Formula	System	Method	Remark	Result
non-crystalline GeS<sub>2</sub>	reaction Ge-S + HF → Ge-F + H-S of one molecule with one Ge-S bond, at the bond with the lowest transition state found	rev-vdW-DF2 on r2SCAN+rVV10 geometries	barely checked against measurements; a learned potential made the glass; probably about 0.2 eV too low, to judge by coupled cluster on molecules; the molecule may have easier ways to react; a higher saddle may lie on the way	E<sub>a</sub> (from the molecule's lowest state next to the bond) 0.15 eV
Si0.5Ge0.5(100)-(2×1), with one F on each dimer atom	etch step (*Si)SiF3 + *Ge-F → *Si + *Ge + SiF4(g) (SiF4 leaving, with a neighbour's F; once the site has reacted with 2 F2), at a site where one Si atom starts bonded to F at 1.56, F at 1.59, F at 1.60, Si at 2.34 Å, 1.22 nm² cell	HSE06-D3(BJ)//r2SCAN+rVV10 with a ωB97M-V cluster correction	r2SCAN+rVV10 missed its lab check on barriers; one random arrangement of the alloy	ΔE‡ 0.78 eV; reverse reaction barrier with an intermediate as the initial state 0.90 eV
bare ruthenium(0001)	reaction Al(iBu)3 → C12H26Al* + H* (by C-H scission; Al(iBu)3 = triisobutylaluminium), 1.57 nm² cell	r2SCAN+rVV10	this method missed its lab check on barriers; a lower path may exist	activation barrier relative to the adsorbed state 0.48 eV; transition-state level, with the zero of energy at the separated reactants -2.74 eV
β-Si<sub>3</sub>N<sub>4</sub> (0001) slab with 6.0 surface NH<sub>2</sub> and 6.0 surface NH per square nanometer	etch step (*N)2SiF2 + CH2F2(g) → (*N)SiF3 + *N(CH2F) (CH2F2 breaking the Si-N back bond; once the site has reacted with 1 HF; the site also has a dative bond to *NH2), 1.50 nm² cell	r2SCAN+rVV10	this method missed its lab check on barriers	E<sub>a</sub> from the adsorbed state 2.74 eV; relative energy of the transition state, with the separated reactants as zero 2.34 eV; reverse barrier 2.55 eV
clean amorphous HfO<sub>2</sub> surface	etch step *Hf + *OH + HCl(g) → *Hf-Cl + H2O(g) (HCl turning OH into H2O; once the site has reacted with 1 HCl), 1.19 nm² cell	ωB97M-V//r2SCAN+rVV10	not checked against measurements; a barrierless path may exist; one patch of a glass that a learned potential made	E<sub>a</sub> from the adsorbed state 0.65 eV; relative energy of the transition state, with the separated reactants as zero 0.15 eV; backward barrier from the adsorbed product state 0.25 eV; overall energy barrier, desorption included (largest energy rise from any state to any later state) 0.66 eV
Re(0001) bearing 1.0 terrace F per nm²	etch step *Re + *F → ReF(g) (the Re is an adatom, and takes F from the terrace), 1.05 nm² cell	rev-vdW-DF2//r2SCAN+rVV10	not checked against measurements; a higher saddle may lie on the way	ΔE‡ 0.30 eV; backward barrier from the adsorbed product state 1.35 eV
alpha-cristobalite SiO<sub>2</sub> (101) surface, single silanol coverage 4.9 /nm²	reaction O-SiH2(NEt2)* + H2O + H2O → O-SiH2(OH)* + HNEt2 + H2O (co-reactant's ligand exchange; following O-H* + SiH2(NEt2)2 → O-SiH2(NEt2)* + HNEt2; the grafted Si is bonded to one O of the surface), 1.63 nm² cell	HSE06-D3(BJ)//r2SCAN+rVV10	r2SCAN+rVV10 missed its lab check on barriers; a higher saddle may lie on the way	E<sub>a</sub> from the adsorbed state 1.13 eV; ΔE‡ measured from the infinitely separated reactants 0.02 eV; ΔE‡_rev (referenced to an intermediate) 1.07 eV
fluorinated m-ZrO<sub>2</sub>(-111) with 18.0 F/nm²	ligand transfer F* + Hacac → acac* + HF, which hands acac to a top Zr atom (originally bonded to 5 F and 3 O), 1.33 nm² cell	rev-vdW-DF2//r2SCAN+rVV10	r2SCAN+rVV10 missed its lab check on barriers; the barrier may be largely the molecule's release from another site; the starting site has a lower form; the surface is metastable, as it has a lower form	E<sub>a</sub> from the adsorbed state 1.10 eV; relative energy of the transition state, with the separated reactants as zero 0.02 eV
bare molybdenum(110)	reaction C6H13* + H2 → C6H14 + H* at a full inhibitor layer of hexanethiol (bound by HexSH → C6H13* + S* + ½ H2; 2.6 per nm²), 1.54 nm² cell	r2SCAN+rVV10	this method missed its lab check on layers' densities and losses	activation barrier relative to the adsorbed state 0.17 eV; transition-state level, with the zero of energy at the separated reactants 0.11 eV; maximum barrier from a local minimum on the reaction path 1.15 eV; reaction energy from the separated reactants to the adsorbed products -0.81 eV; overall energy change of reaction from isolated reactants to isolated products -0.15 eV; product desorption energy 0.66 eV
otherwise H-covered Ge(001)-2×1, with one Sn atom as the first atom's partner in its dimer	reaction Cl* + H* → HCl(g) (recombinative desorption) at neighbouring atoms of two dimers in one row (Ge-Cl and Ge-H), 2.56 nm² cell	RPBE//r2SCAN+rVV10	r2SCAN+rVV10 missed its lab check on barriers; no saddle was found	forward reaction barrier, E<sub>a</sub>,fwd 1.58 eV
otherwise Cl-terminated Ge(001)-(2×1)	reaction SiHCl3(g) → SiHCl2* + Cl* (dissociative adsorption) at the two atoms of one dimer (bare Ge and bare Ge), 2.56 nm² cell	HSE06-D3(BJ)//r2SCAN+rVV10	r2SCAN+rVV10 missed its lab check on barriers	E<sub>a</sub> from the adsorbed state 0.70 eV; ΔE‡ measured from the infinitely separated reactants -0.12 eV; reverse barrier 1.39 eV; overall activation energy, largest rise from any state to a later one 0.70 eV
H/Si(001)-(2×1) with ε∥ = +3.0%	reaction Sn (second layer) + Si (top layer) → Sn (top layer) + Si (second layer) (direct exchange between the top two layers; the two bonded atoms swap places directly, with no adatom or vacancy to help), 2.51 nm² cell	RPBE//r2SCAN+rVV10	not checked against measurements	forward reaction barrier, E<sub>a</sub>,fwd 2.92 eV; reverse barrier 2.81 eV; overall activation energy, largest rise from any state to a later one 2.92 eV